Formula & Symmetry & System & Functional & Remark & Result & expt. \\
\hline
HfPdAu2(001) slab & Pmmn, orthorhombic & 20.0 Å slab & MS0 & doubtful: it includes the strain energy of another functional's geometry & surface energy γ 1.50 J m-2 & - \\
MgPt4Ni2Pd2 & Imm2, orthorhombic & - & r2SCAN meta-GGA & doubtful & G_Hill 77.20 GPa; E_VRH 203.8 GPa; maximum phonon frequency at Γ (simulation cell) 321.2 cm⁻¹; ΔH_mix relative to MgPt4Pd4 (I4/mmm) and MgPt4Ni4 (I4/mmm) 6.483 meV/atom; VRH Poisson's ratio 0.320; polycrystalline longitudinal elastic wave velocity v_l 4.471 km s⁻¹ & - \\
TiPtSe4 & C2/m & sheet, 1 layer & rVV10 & - & cleaving energy 0.46 J m-2 & - \\
Ca2Ir5B4 & Fmmm & neutral Ir vacancy (site 1 of 3), 44-atom cell & DFT (PBEsol) & - & density of states N(E) averaged over approximately E_F ± 0.4 eV 0.232 states/eV per atom & - \\
Hf3RhCu2 & - & (110)-oriented film, ~9 Å thick ({110} of the parent cubic lattice), outermost Cu replaced by Ag & HSE06 hybrid DFT & - & calculated band-gap energy 0.00 eV & - \\
La2RuPt3P4 & P-4m2, tetragonal & - & DFT (PBEsol) & - & density of states N(E) averaged over approximately E_F ± 0.4 eV 0.450 states/eV per atom & - \\
Cs2MnBr6 & Fm-3m, cubic & - & DFT (PBEsol) & - & G_Hill 6.34 GPa; E_VRH 16.03 GPa; second-order elastic constant C11 17.55 GPa; second-order elastic constant C12 8.22 GPa; second-order elastic constant C44 7.79 GPa; largest single-site spin moment (m_max) 2.958 μ_B & - \\
Ir4Sb4SeS3 & R3 & - & HSE06 hybrid DFT & - & formation enthalpy -0.67 eV/atom & - \\
PdNi2Zn3 & P4/mmm & (110) surface, 5.9 Å film & r2SCAN meta-GGA & doubtful & density of states N(E) averaged over approximately E_F ± 0.2 eV 0.405 states/eV per atom & - \\
Mg3MnN3 & Cmcm, orthorhombic & O(N) (6-fold site), on 1 of 12 sublattice sites & r2SCAN meta-GGA & - & total spin magnetic moment of the cell 1 μ_B; largest single-site spin moment (m_max) 2.530 μ_B & - \\
Cs2SnCl2I2 & I4/mmm, tetragonal & neutral Sn(I), 35-site supercell, all Δμ = 0 relative to the elemental phases & HSE06 hybrid DFT & - & defect formation energy 4.03 eV & - \\
2H-ZnS & - & - & revM06 & - & calculated largest spacing between adjacent energy levels near the Fermi level 5.069 eV; calculated energy gap between occupied and unoccupied states 5.069 eV & band gap = 3.91 eV (2H, 2 K, gap at Gamma) \\
MnFe5Al6 & Cmmm & (010) surface, 6.1 Å film & HSE06 hybrid DFT & - & magnetic moment 1.34 μ_B/atom & - \\
HfTi3C2As2 & P3m1 & - & TM & - & calculated band-gap energy 0.00 eV & - \\
Nb2IrS6 & C2/m, monoclinic & 2D sheet, N = 2 layers & rMS-RPBEl & - & density of states N(E) averaged over approximately E_F ± 0.2 eV 0.152 states/eV per atom & - \\
ramsdellite-type TiO2 & - & Sb(Ti), 6.25% Sb-doped & HSE06 hybrid DFT & - & calculated largest spacing between adjacent energy levels near the Fermi level 2.982 eV; calculated energy gap between occupied and unoccupied states 1.218 eV; total spin magnetic moment of the cell 1 μ_B; largest single-site spin moment (m_max) 0.346 μ_B & undoped TiO2 (phase not stated): band gap = 3.03 eV (0 K) \\